Calculated properties

Q: What does rev-vdW-DF2 give for WMoTe4 (#187) ((0001) plane strained biaxially by -2.25%, remaining dimensions unchanged)?
A: The lowest optical phonon at the zone centre (negative if imaginary) is 26.90 cm⁻¹.

Task: estimate the PBEsol result for Pb2ZrTiO6 (#38).
Answer: energy of formation -2.45 eV per atom

Task: estimate the PBE result for W3Mn20C6 (#225).
Answer: energy of formation -0.06 eV per atom

Task: estimate the LDA result for CuSnO2 (#99) (at 2 GPa).
Answer: density of states within about 0.2 eV of the Fermi level 0.433 states/eV per atom and mean Fermi velocity 3.374 10⁵ m/s

Q: What does SCAN give for TaW2MoSi8 (#10) (remark: doubtful: it includes the strain energy of another functional's geometry)?
A: The energy of formation is -0.33 eV per atom.

Q: What does BLYP give for Nb4AsP3 (#5) (+1.6% biaxial strain parallel to (001))?
A: The volume is 17.8 Å³ per atom.

Q: What does PBE give for Sr2TiN2Br2 (#139) (remark: doubtful: the gap is so narrow that the bands may be crossed or inverted)?
A: The calculated band gap is 0.10 eV.

Task: estimate the PBE+D3(BJ) result for ScSb3Se4Te2 (#160) (-2% uniaxial strain parallel to [0001]).
Answer: volume 26.8 Å³ per atom

Q: What does SevenNet-l3i5 (machine-learned potential) give for Ga5P4As (#160) (+0.8% uniaxial strain parallel to [1-100])?
A: The volume is 21.4 Å³ per atom.

Q: What does PBEsol give for HfZrGeTiO8 (I-4)?
A: The density is 6.862 g/cm³, the mean distance to the nearest neighbour is 1.867 Å, the lattice constant a is 4.902 Å, the lattice constant c is 10.44 Å and the mean distance from the Ti site to its 4 nearest neighbours is 1.849 Å.

Q: What does PBE give for Sn3N4 (#220) (remark: doubtful: it includes the strain energy of another functional's geometry)?
A: The energy relative to the P31c structure is 25.45 meV/atom.

Q: What does PET-OMat-S (machine-learned potential) give for NiO (#166) (+1.5% uniaxial strain parallel to [11-20])?
A: The energy relative to the unstrained cell is 1.383 meV/atom and the uniaxial stress, positive in tension is 3.247 GPa.